## Ru(0001) slab with H adatoms in threefold fcc sites at full monolayer coverage, C atom (in C9H24NO3Si, which has no bond to the surface; bonded to 2 H, N and C) of reacted (3-aminopropyl)triethoxysilane (turned into C9H24NO3Si (with H from the slab, with no bond to the surface)), at a coverage of 0.63/nm²
r2SCAN ΔSCF on r2SCAN+rVV10 geometries results
remark: not checked against measurements; other products may be lower
initial-state part of the C 1s shift (relative to C bonded to 2 H, N and C in gaseous APTES, after adding the adsorbate-free surface's work function): 2.91 eV